Crystal & Symmetry & Functional & Remark & Calculated band gap with spin-orbit coupling [eV] \\
\hline
tetragonal SrAl$_{2}$Cm$_{2}$O$_{7}$ & I4/mmm & DFT-r2SCAN & - & 3.02 \\
cubic LiSc$_{2}$Ir & Fm$\bar{3}$m & DFT-r2SCAN & - & 0.00 \\
orthorhombic La$_{2}$YMgTe$_{5}$ & Cmc2$_{1}$ & DFT-HSE06 & - & 0.00 \\
tetragonal Ca$_{2}$RhPtN & P4/mmm & DFT-HSE06 & - & 0.00 \\
tetragonal Ca$_{2}$Pt$_{4}$ZnSi$_{3}$ & P$\bar{4}$m2 & DFT-r2SCAN & - & 0.00 \\
LaPd2Sn & Pnma & DFT-r2SCAN & - & 0.00 \\
hexagonal AuTaS$_{2}$ & P$\bar{6}$m2 & DFT-HSE06 & - & 0.00 \\
orthorhombic PdPt$_{3}$Ga$_{2}$ & Pmc2$_{1}$ & DFT-r2SCAN & - & 0.00 \\
cubic Cs$_{2}$RbHgF$_{6}$ & Fm$\bar{3}$m & DFT-r2SCAN & - & 0.00 \\
tetragonal Nb$_{9}$Pt$_{4}$Ga & I4/mcm & DFT-r2SCAN & - & 0.00 \\
tetragonal FrRbTe$_{4}$ & P4/mmm & DFT-HSE06 & - & 0.00 \\
monoclinic LaY$_{2}$ScBi$_{4}$ & P2/m & r2SCAN+rVV10 & - & 0.00 \\
tetragonal La$_{5}$Ru$_{2}$Ir & I4/mcm & DFT-r2SCAN & - & 0.00 \\
AcRhPO & P4/nmm & DFT-r2SCAN & - & 0.00 \\
orthorhombic Ba$_{2}$PtZn$_{3}$ & Fmmm & DFT-r2SCAN & - & 0.00 \\
hexagonal Tm$_{5}$Ir$_{3}$ & P6$_{3}$/mcm & DFT-r2SCAN & 4f levels left out & 0.00 \\
orthorhombic VPt$_{3}$ & Pmmn & DFT-r2SCAN & - & 0.00 \\
monoclinic Pd$_{6}$Pt$_{3}$Cu & P2$_{1}$/m & DFT-r2SCAN & - & 0.00 \\
tetragonal Ta$_{3}$Mo$_{2}$Ir & P4/mmm & DFT-r2SCAN & - & 0.00 \\
monoclinic Ba$_{3}$Pu$_{2}$MoO$_{9}$ & P2/m & DFT-r2SCAN & - & 0.00 \\
orthorhombic Sn$_{2}$SbSe$_{4}$ & Fdd2 & DFT-HSE06 & - & 0.00 \\
monoclinic La$_{6}$Ge$_{3}$TeSe$_{2}$ & C2/m & DFT-HSE06 & - & 0.00 \\
Hf2AsPS2 & Imm2 & DFT-HSE06 & - & 0.00 \\
orthorhombic Ta$_{4}$SiTe$_{4}$ & Pbam & DFT-HSE06 & - & 0.20 \\